Simulation summary

We ran DFT (r2SCAN) on monoclinic Tl₃Sr₂YO₈ (space group P2₁/m, #11) and found that its bulk modulus K is 116 GPa.
We ran r2SCAN+rVV10 on AlP(110)/NdGaO₃(001), coincidence cell 2 and found that its W_sep is 2.03 J m⁻², its shortest film–substrate distance is 1.80 angstrom and its interface dipole is 1.75 eV.
We ran r2SCAN+rVV10 on Ni(001) on a thortveitite-type Y₂Si₂O₇(110) substrate and found that its separation between the metal and substrate slabs is 1.93 angstrom.
When Sb₂Te₃(0001) with a MoSe₂(0001) overlayer is calculated with r2SCAN+rVV10 with HSE06 band edges, the valence band offset of MoSe₂ with respect to Sb₂Te₃ is -0.458 eV and the conduction band offset of MoSe₂ with respect to Sb₂Te₃ is 0.731 eV.
We ran DFT (r2SCAN) on LuAl (space group Pm-3m) and found that its mean atomic volume is 21.3 Å³/atom.
When Cs(110)/TiRe(110) is calculated with r2SCAN+rVV10, the W_sep is 0.988 J m⁻², the shortest film–substrate distance is 3.36 angstrom and the interfacial contact potential is -2.66 eV.
When (Eu,P)O_x-inserted amorphous SiO₂/HfO₂ (inserted cations: 75% Eu, 25% P) is calculated with DFT (r2SCAN) (remark: a learned potential made the glass), the V_t shift is -0.436 V, the extra thickness is 3.03 angstrom and the (E − E_crystalline oxide) per cation is -0.512 eV.
When SrGd₂O₄(001) with a Ca₄Sb₂O(001) overlayer is calculated with r2SCAN+rVV10 with HSE06 band edges (remark: 4f levels left out), the valence band offset of Ca₄Sb₂O with respect to SrGd₂O₄ is 2.72 eV and the conduction band offset of Ca₄Sb₂O with respect to SrGd₂O₄ is -1.00 eV.
When La in Cu at 600 K is calculated with DFT (r2SCAN), the grain-boundary segregation free energy ΔG_seg is -1.91 eV, the E_seg at the most stable site is -2.42 eV and the solute misfit volume is 22.4 Å³.
When YN(100)/Sc₂O₃(100) is calculated with r2SCAN+rVV10, the W_sep is 1.33 J m⁻², the shortest film–substrate distance is 2.06 angstrom and the interface dipole is 0.481 eV.
We ran r2SCAN+rVV10 on Fm-3m SrF2(110) on Pbcm CaNb2O4(100) and found that its W_sep is 0.361 J m⁻², its shortest film–substrate distance is 2.27 angstrom and its interface dipole is -1.79 eV.
When TiN(100)/Ta₂C(101̄0), coincidence cell 3 is calculated with r2SCAN+rVV10, the W_sep is 3.62 J m⁻², the shortest film–substrate distance is 2.09 angstrom and the interfacial contact potential is -1.43 eV.
When SnO₂(100) with a BaO(100) overlayer is calculated with r2SCAN+rVV10 with HSE06 band edges, the valence band offset of BaO with respect to SnO₂ is 2.75 eV and the conduction band offset of BaO with respect to SnO₂ is 3.12 eV.
When Fm-3m InTe(100) on Fm-3m KCl(100) is calculated with r2SCAN+rVV10, the shortest film–substrate distance is 3.43 angstrom and the interface dipole is 1.07 eV.
When 1L-antimonene supported on NiAl(110) is calculated with r2SCAN+rVV10, the unrelaxed W_sep is 1.14 J m⁻², the sheet-to-surface distance is 2.42 angstrom, the contact work function is 4.89 eV and the change in vacuum level upon adsorption of the 2D material is -0.665 eV.
When Cr(100) on top of Ag₃PS₄(100) is calculated with r2SCAN+rVV10 with HSE06 band edges (remark: this method failed a lab check: a barrier's change between two metals on one substrate), the Schottky barrier Φ_n is 1.30 eV and the Schottky barrier Φ_p is 0.997 eV.